Computed values

crystal, case, method, remark, result
wurtzite-type Al0.75Sc0.25N(0001) capacitor with N-terminated TaN(111) electrodes at zero bias, "8 cation monolayers, zigzag-chain minority-cation order, rs-TaN epitaxially strained to the film, abrupt interfaces, single-domain state, values for the interface that P points toward", r²SCAN+rVV10, not checked against measurements; an electrode reconstructed, "number of contacts per unit area between film Al and electrode Ta atoms 8.4 per nm²; minimum d(Al–Ta) across the interface (film Al, electrode Ta) 3.38 angstrom; average length of interfacial contacts between Al atoms of the film and Ta atoms of the electrode 3.41 angstrom; number of contacts per unit area between film Sc and electrode Ta atoms 8.4 per nm²; minimum d(Sc–Ta) across the interface (film Sc, electrode Ta) 3.48 angstrom; average length of interfacial contacts between Sc atoms of the film and Ta atoms of the electrode 3.60 angstrom"
wurtzite-type Al0.75Y0.25N(0001) capacitor with N-terminated TaN(111) electrodes at zero bias, "8 cation layers thick, ordered alloy with zigzag minority-cation chains, rock-salt TaN strained to match the film, abrupt single-domain model, interface with the polarization pointing away from it", r²SCAN+rVV10, not checked against measurements; the electrode is strained by up to 7.8%; an electrode reconstructed, "number of contacts per unit area between film Al and electrode Ta atoms 16.1 per nm²; minimum d(Al–Ta) across the interface (film Al, electrode Ta) 2.80 angstrom; average length of interfacial contacts between Al atoms of the film and Ta atoms of the electrode 3.09 angstrom; number of contacts per unit area between film Y and electrode Ta atoms 21.5 per nm²; minimum d(Y–Ta) across the interface (film Y, electrode Ta) 3.73 angstrom; average length of interfacial contacts between Y atoms of the film and Ta atoms of the electrode 4.04 angstrom"